DFT results

| crystal | space group | system | functional | remark | result |
|---|---|---|---|---|---|
| Pb₃SeTe₂ | Pmmn, #59 | - | HSE03 | - | calculated smallest direct gap 0.880 eV |
| CdMn₂Br₆ | - | 2D sheet | GAM | - | ionization potential 6.48 eV |
| ScAs | - | (001)-oriented film, film thickness ~14 Å | N12-SX | - | calculated band gap 0.00 eV |
| Nb₃Si₂ | P4/mbm, #127 | Mn-for-Si substitution, 1-in-12 replacement | r²SCAN | - | lattice constant a 6.752 Å; lattice constant c 3.494 Å; mean distance from the doped site to its 9 nearest neighbours 2.651 Å; change in volume per atom 0.268 % |
| PdHg | P2₁3, #198 | (001) slab, 5.2 Å thick film | HSEsol+SOC | doubtful | density of states within about 0.2 eV of the Fermi level 0.300 states/eV per atom |
| Cu₂Al₂Se₃Te | C2, #5 | - | PET-OMat-S (machine-learned potential) | - | shear modulus (Hill average) 26.12 GPa; Young's modulus (Hill average) 68.35 GPa; Poisson's ratio (Hill average) 0.308 |
| RhPt₈Pd₂ | C2/m, #12 | (100) slab, 6.8 Å thick film | GGA-PBEsol | - | density of states within about 0.2 eV of the Fermi level 1.725 states/eV per atom |
| TaNb₂Co₉ | R3̄m, #166 | - | GGA-PBEsol | - | bulk modulus 268 GPa |
| Rb₂WBr₆ | Fm3̄m, #225 | (111) slab, 11.9 Å thick film | r²SCAN | - | density of states within about 0.2 eV of the Fermi level 1.312 states/eV per atom |
| Ti₅RhPd₄ | P4/mmm, #123 | (110) slab, 8.0 Å thick film | r²SCAN | - | work function 4.15 eV |
| KAuSe₂ | P4/mbm, #127 | Mg-for-Au substitution, 25% Mg doping | r²SCAN | - | calculated widest gap near the Fermi level 0.694 eV; calculated gap between filled and empty levels 0.000 eV |
| ZnHgPb₈Se₈Te₂ | Amm2, #38 | - | r²SCAN | - | density 7.895 g/cm³; mean distance to the nearest neighbour 2.831 Å; lattice constant a 6.242 Å; lattice constant b 6.242 Å; lattice constant c 30.34 Å; mean distance from Hg to its 6 nearest neighbours 3.030 Å |
| In2Al4As3Sb3 | P3m1 | Bi substituting for Sb (site 3 of 3), 1 in 12 | r2SCAN+D3(BJ)-ATM | - | calculated gap between filled and empty levels 0.095 eV |
| MgLa2Zn4Si3 | P-4m2 | Ni substituting for Zn (site 3 of 3), 6.25% Ni | GGA-PBEsol | - | density of states within about 0.4 eV of the Fermi level 0.298 states/eV per atom |
| BaScAs | P4/nmm, #129 | Sb-for-As substitution, 1-in-8 replacement | HSE06 | - | density of states within about 0.4 eV of the Fermi level 0.583 states/eV per atom |
| Ta₅Mo₂ | R3̄m, #166 | (0001) slab, 19.5 Å thick film | HSE06 | doubtful: it includes the strain energy of another functional's geometry | surface energy 3.62 J/m² |
| Zr₅TiN | Cm, #8 | - | r²SCAN | - | formation energy -0.58 eV per atom |
| Li₂Al₂SeTe₃ | C2, #5 | - | r²SCAN | - | hole mass (harmonic mean over directions) 0.522 m_e |
| MgZnPb₄Sn₄Te₁₀ | Pm, #6 | - | HSE06 | doubtful: it includes the strain energy of another functional's geometry | energy of mixing from MgPb2Sn2Te5 and ZnPb2Sn2Te5 in the R3m structure 21.16 meV/atom |
| PdAl₂ | Fm3̄m, #225 | Pb-for-Al substitution, 1-in-32 replacement | r2SCAN+rVV10+SOC | doubtful | density of states within about 0.4 eV of the Fermi level 0.318 states/eV per atom |
| Ge4Si3 | I-4m2 | neutral H interstitial, 28-atom cell, Si-rich | LDA | doubtful: it includes the strain energy of another functional's geometry | formation energy 1.23 eV |
| ordered Rb₀.₅Li₀.₅Cl | Cmcm, #63 | neutral Li-site vacancy, 48-atom simulation cell | evGW@r2SCAN | - | calculated gap between filled and empty levels 4.594 eV |
| TaNb3Co8 | Imm2 | - | MACE-MPA-0 (machine-learned potential) | - | formation energy -0.18 eV per atom |
| ordered Sn₀.₂₅Si₀.₇₅ | Pm, #6 | Bi-for-Sn substitution (site 3 of 3), 1-in-6 replacement | r²SCAN | - | substitution energy 0.89 eV |